Ti₃Sn₂O₁₀ [No. 35] by DFT-HSE06 (remark: without LO-TO splitting) -> highest optical phonon frequency at Γ 806 1/cm
V₃W₆Mo₂ (601̄) [No. 12] by DFT-r2SCAN -> WF 4.6 eV
Sc₃Ni₂In₃ (213̄0) [No. 189], spin polarization neglected by DFT-r2SCAN -> surface formation energy 1.4 J m-2
Na6NiSi2 [P-3m1] by DFT-r2SCAN -> ΔE_f -0.1 eV atom⁻¹
Ga2AsTe [P-3m1], carriers: electrons, level: amset-hse06, length: 16, thickness: 5, oxide: 1, gates: 2, supply: 0.7, off: -8 by DFT-HSE06 -> electron mobility μ_e in the channel direction 550 cm² V⁻¹ s⁻¹, polar optical phonon scattering rate of channel electrons 12.6 per ps
Ta₂NbB₂ (021) [No. 65] by DFT-r2SCAN -> surface formation energy 3.4 J m-2
NiTiO₃ (nickel titanate) [No. 161] by HSE06, on the structure from r²SCAN+U, of the electrons alone, at long wavelengths -> n_max − n_min 0.140, optical index n 2.287
K₃Na₃Sc₂In₄O₁₂ [No. 12] by DFT-r2SCAN -> magnetic moment per atom 0.0 μB per atom
AlCl3 [I4132] by DFT-r2SCAN -> rigidity modulus 10 GPa, Young's modulus 25 GPa
ThB₂C [No. 166] by r²SCAN+rVV10 -> ΔE_f -0.6 eV atom⁻¹
(SF3)(BF4) [Cmc21] by r²SCAN+rVV10 -> calculated electronic band gap 6.2 eV
NaVMoO₆ [No. 1] by r²SCAN+rVV10 -> ΔE_f -2.3 eV atom⁻¹
TiPdPb [Pnma], (001) surface by DFT-PBEsol -> surface formation energy 1.4 J m-2
Mg₆Se₅S [No. 12] by DFT-r2SCAN -> magnetic moment per atom 0.0 μB per atom
SrTeO₃ (strontium tellurite) [No. 12], temperature: 300, grain: 20 by Boltzmann equation in r²SCAN -> average phonon linewidth-to-frequency ratio at 300 K from the Boltzmann transport equation with r2SCAN 4.11 %, relative coherence contribution to the lattice thermal conductivity at 300 K (BTE, r2SCAN) 37.63 %
TiSn₃O₈ [No. 65] by DFT-r2SCAN -> rigidity modulus 103 GPa, Young's modulus 266 GPa
Tl₂MgSnTe₄ [No. 121], temperature: 300 by Boltzmann equation in the hybrid HSE06 -> HSE06 mean relative line width of the phonon modes at 300 K from the Peierls-Boltzmann equation 21.07 %
YB₄ (yttrium tetraboride) [No. 127], (221) surface plane, terminated at a different atomic plane by DFT-r2SCAN -> WF 3.7 eV; vs lab value: YB4 (phase not stated): work function 3.45 eV (1890 K, effective work function, approximate, thermionic emission)
Mg₃VSe₄ [No. 221], temperature: 300 by Boltzmann equation in r²SCAN+rVV10 (remark: without scattering by spins) -> average κ_lat (r2SCAN+vdW, 300 K) 15.4 W/(m K), r2SCAN BTE phonon thermal conductivity κ_ph in the direction of poorest heat conduction at 300 K 15.40 W/(m K), ratio of maximum to minimum directional lattice thermal conductivity at 300 K from the Boltzmann transport equation with the r2SCAN functional 1.00
ErIrH₆ [No. 166] by DFT-r2SCAN (remark: 4f moments left out) -> magnetic moment per atom 0.0 μB per atom
NaScS₂ [No. 166] by DFT-HSE06 -> calculated electronic band gap 2.7 eV
SiP (silicon phosphide) [No. 188] by r²SCAN+rVV10 -> calculated density 2.30 g/cc, E_hull (compound itself excluded from the hull) 12 meV per atom, cohesive energy (E_coh) 4.34 eV atom⁻¹; vs lab value: SiP (Cmc21): density 2.4 g/cm³ (powder)
FeRh₁₅O₂₄ [No. 1] by r²SCAN+U -> atomic volume 10 A^3/atom
PbSn₂GeTe₄ [No. 8] by r²SCAN+rVV10 -> bulk elastic modulus 35 GPa
BaNbO3 [P23], (111) surface by DFT-r2SCAN -> surface formation energy 0.9 J m-2
ScZr₂Pd [No. 63] by DFT-r2SCAN -> Fermi velocity 2.82 10⁵ m/s
BiZn₄Sb₇O₁₆ [No. 6] by r²SCAN+rVV10 -> magnetic moment per atom 0.0 μB per atom
Cu₂PdO₃ [No. 66] by r²SCAN+U -> min(E_non-FM) − E_FM -34 meV per magnetic atom
Cs2BaSnTe4 [P21/c], temperature: 300, mass of: Cs, mass: 39.1 by Boltzmann equation in PET-MAD, on a structure that the potential relaxed and DFT didn't, with Cs's mass set to 39.1 -> direction-averaged lattice thermal conductivity κ_lat at 300 K from the phonon BTE with a machine learning potential and one element's atomic mass altered 0.30 W/(m K), lattice thermal conductivity along the most conductive direction at 300 K from the Boltzmann transport equation (machine-learned potential, atomic mass of one element changed) 0.31 W/(m K), lattice thermal conductivity along the least conductive direction at 300 K (BTE, machine-learned potential, atomic mass of one element changed) 0.29 W/(m K), MLIP-BTE phonon thermal conductivity anisotropy factor (highest/lowest direction) at 300 K with one element's atomic mass modified 1.07, average κ_L at 300 K without isotope scattering (MLIP, BTE, one element's mass altered) 0.30 W/(m K), average fractional linewidth Γ/ω at T = 300 K from the ML-potential phonon BTE with a fictitious mass for one atomic species 4.42 %
K₁₂WO₆ [No. 148] by r²SCAN, from the optical spectrum -> Drude plasma frequency 2.00 eV
HfIr₆InB [No. 129] by DFT-r2SCAN -> ΔE_f -0.6 eV atom⁻¹
BaEuF4 [I41/amd] by DFT-HSE06 -> calculated smallest direct gap 2.63 eV